Calculations on gaseous FeCl (name: iron monochloride) with CCSD(T)//ωB97X-D3(BJ) (remark: not checked against measurements) yield a vertical electron detachment energy of the anion of 1.69 eV.

Calculations on gaseous ZnEt2(OH2) (name: aquadiethylzinc) with ωB97M-V//ωB97X-D3(BJ) (remark: not checked against measurements; the ion is at best metastable) yield an anion VDE (anion is a weakly bound complex of fragments) of 0.59 eV.

With CCSD(T)//ωB97X-D3(BJ), we obtain for gaseous ZnEtF (name: ethylfluorozinc) (remark: not checked against measurements; the ion is at best metastable) a vertical electron detachment energy of the anion of 0.91 eV.

With ωB97M-V//ωB97X-D3(BJ), we obtain for gaseous OsO (name: osmium monoxide) (remark: not checked against measurements) a vertical electron detachment energy of the anion of 2.12 eV.

Calculations on gaseous OsCl4 (name: osmium tetrachloride) with B2GP-PLYP-D3(BJ)//ωB97X-D3(BJ) (remark: not checked against measurements) yield a vertical electron detachment energy of the anion of 4.32 eV.

With ωB97M-V//ωB97X-D3(BJ), we obtain for gaseous AlCl3(PMe3) (name: trichloro(trimethylphosphine)aluminium) (remark: not checked against measurements; the ion is at best metastable) an anion VDE (anion is a weakly bound complex of fragments) of 2.71 eV.

With PBE0-D3(BJ)//ωB97X-D3(BJ), we obtain for gaseous ZrF2(OH)2 (name: difluorodihydroxozirconium) (remark: not checked against measurements; the ion is at best metastable) a vertical electron detachment energy of the anion of 1.23 eV.

With CCSD(T)//ωB97X-D3(BJ), we obtain for gaseous CrOBr3 (name: tribromooxochromium) (remark: not checked against measurements; a large triples correction; spin-contaminated) a vertical electron detachment energy of the anion of 4.64 eV.

Calculations on gaseous GeMe3(NCO) (name: (isocyanato)trimethylgermane) with ωB97M-V//ωB97X-D3(BJ) (remark: not checked against measurements; the ion is at best metastable) yield a vertical electron detachment energy of the anion of 1.07 eV.

With B2GP-PLYP-D3(BJ)//ωB97X-D3(BJ), we obtain for gaseous WCpH2 (name: (cyclopentadienyl)dihydridotungsten) (remark: not checked against measurements) a vertical electron detachment energy of the anion of 1.17 eV.

With ωB97M-V//ωB97X-D3(BJ), we obtain for gaseous HfCl2 (name: hafnium dichloride) (remark: not checked against measurements; spin-contaminated) a vertical electron detachment energy of the anion of 1.38 eV.

With B2GP-PLYP-D3(BJ)//ωB97X-D3(BJ), we obtain for gaseous AlH3(OMe2) (name: (dimethyl ether)trihydridoaluminium) (remark: not checked against measurements; the ion is at best metastable) an anion VDE (anion is a weakly bound complex of fragments) of 1.09 eV.

With r2SCAN-D4//ωB97X-D3(BJ), we obtain for gaseous Co2(CO)8 (name: dicobalt octacarbonyl) (remark: not checked against measurements) a vertical detachment energy of the rearranged anion of 2.86 eV.

With PBE0-D3(BJ)//ωB97X-D3(BJ), we obtain for gaseous MoCl(CO)2 (name: dicarbonylchloromolybdenum) (remark: not checked against measurements) a vertical electron detachment energy of the anion of 2.83 eV.

With r2SCAN-D4//ωB97X-D3(BJ), we obtain for gaseous GeH2(PMe3) (name: dihydrido(trimethylphosphine)germanium) (remark: not checked against measurements; the ion is at best metastable) an anion VDE (anion is a weakly bound complex of fragments) of 1.52 eV.

With B2GP-PLYP-D3(BJ)//ωB97X-D3(BJ), we obtain for gaseous SiHMe2Cl (name: chlorodimethylsilane) (remark: not checked against measurements; the ion is at best metastable) a vertical electron detachment energy of the anion of 1.75 eV.

Calculations on gaseous TiOF (name: fluorooxotitanium) with r2SCAN-D4//ωB97X-D3(BJ) (remark: not checked against measurements; a ground state's spin is unsure; an electronic state is unsure) yield a vertical electron detachment energy of the anion of 1.49 eV.

Calculations on gaseous IrI (name: iridium monoiodide) with r2SCAN-D4//ωB97X-D3(BJ) (remark: not checked against measurements; a ground state's spin is unsure; probably a little low, as the bonds to iodine come out too short) yield a vertical electron detachment energy of the anion of 2.26 eV.

With ωB97M-V//ωB97X-D3(BJ), we obtain for gaseous RuH2F (name: fluorodihydridoruthenium) (remark: not checked against measurements) a vertical electron detachment energy of the anion of 2.06 eV.

With B2GP-PLYP-D3(BJ)//ωB97X-D3(BJ), we obtain for gaseous CCl2Br2 (name: dibromodichloromethane) (remark: not checked against measurements; spin-contaminated) a vertical electron detachment energy of the anion of 3.06 eV.

With B2GP-PLYP-D3(BJ)//ωB97X-D3(BJ), we obtain for gaseous Ta(O)H(OiPr)2 (name: hydridodiisopropoxooxotantalum) (remark: not checked against measurements; the ion is at best metastable) a vertical electron detachment energy of the anion of 0.69 eV.

With B2GP-PLYP-D3(BJ)//ωB97X-D3(BJ), we obtain for gaseous ReBr (name: rhenium monobromide) (remark: not checked against measurements) a vertical electron detachment energy of the anion of 1.99 eV.

Calculations on gaseous ZrS (name: zirconium monosulfide) with CCSD(T)//ωB97X-D3(BJ) (remark: not checked against measurements) yield a vertical electron detachment energy of the anion of 1.62 eV.

With r2SCAN-D4//ωB97X-D3(BJ), we obtain for gaseous FeF (name: iron monofluoride) (remark: not checked against measurements) a vertical electron detachment energy of the anion of 1.45 eV.

Calculations on gaseous (CF3)2C=CH2 (name: hexafluoroisobutene) with PBE0-D3(BJ)//ωB97X-D3(BJ) (remark: not checked against measurements) yield a vertical electron detachment energy of the anion of 1.06 eV.

Calculations on gaseous LaCp (name: (cyclopentadienyl)lanthanum) with CCSD(T)//ωB97X-D3(BJ) (remark: not checked against measurements; spin-contaminated) yield a vertical electron detachment energy of the anion of 0.75 eV.

Calculations on gaseous GaMe2I (name: iododimethylgallium) with B2GP-PLYP-D3(BJ)//ωB97X-D3(BJ) (remark: not checked against measurements; probably a little low, as the bonds to iodine come out too short) yield a vertical electron detachment energy of the anion of 1.58 eV.

With CCSD(T)//ωB97X-D3(BJ), we obtain for gaseous MnMe(CO) (name: carbonyl(methyl)manganese) (remark: not checked against measurements; spin-contaminated) a vertical electron detachment energy of the anion of 0.74 eV.

With ωB97M-V//ωB97X-D3(BJ), we obtain for gaseous NbO(NH2)3 (name: triamidooxoniobium) (remark: not checked against measurements) a vertical electron detachment energy of the anion of 1.07 eV.

With B2GP-PLYP-D3(BJ)//ωB97X-D3(BJ), we obtain for gaseous HONO (name: nitrous acid) (remark: not checked against measurements) a vertical electron detachment energy of the anion of 0.89 eV.

With B2GP-PLYP-D3(BJ)//ωB97X-D3(BJ), we obtain for gaseous Zr(NEtMe)2 (name: bis(ethylmethylamido)zirconium) (remark: not checked against measurements; spin-contaminated) a vertical electron detachment energy of the anion of 0.35 eV.

Calculations on gaseous Rh(NH2) (name: amidorhodium) with CCSD(T)//ωB97X-D3(BJ) (remark: not checked against measurements; not a one-electron transition, so may not be a spectrum's first strong band) yield a vertical electron detachment energy of the anion of 1.01 eV.